DFT results

formula, space group, method, result
monoclinic Ta3NbN4O4, Cm, PBE, bulk modulus K 216 GPa
GaAlNAs, P3m1, PBE+D3, DOS within ~0.4 eV of EF 0.108 states/eV per atom